Simulation summary

## La2GaSi3 (Pmm2)
GGA-PBEsol results
vL (polycrystal): 4.991 km s⁻¹
isotropic aggregate VS: 2.721 km s⁻¹
Debye temperature from elastic constants: 325.8 K

## IrRh (P4/mmm)
HSE results
DOS near EF (about ±0.2 eV): 0.865 states/eV per atom
average vF: 6.946 10⁵ m/s

## bcc Au
r²SCAN results
ρ_calc: 18.55 g cm⁻³
average nearest-neighbor distance ⟨dNN⟩: 2.840 Å
unit cell dimension a: 3.279 Å
average bond length from Au to its 8 closest atoms: 2.840 Å
experimental value: Au (fcc, Fm-3m): density 19.32 g/cm³ (273 K)

## LaTlO3 (P63/mmc)
HSE results
remark: without LO-TO splitting
highest-frequency Γ mode without LO–TO splitting: 601 cm⁻¹

## MgZnGe (F-43m)
r²SCAN+rVV10 results
DOS near EF (about ±0.2 eV): 0.146 states/eV per atom

## ordered GaTe0.75Se0.25 (Pm)
r²SCAN+D3(BJ) results
shortest center-to-vertex distance in the Ga coordination polyhedron: 2.425 Å
maximum first-shell bond length around gallium: 2.683 Å

## Fe-Mn compound FeMn4 (I4/m), at 4 GPa
optB86b-vdW results
net spin moment: 0.00 μB/atom

## cubic V3Si
rev-vdW-DF2 results
DOS near EF (about ±0.2 eV): 1.599 states/eV per atom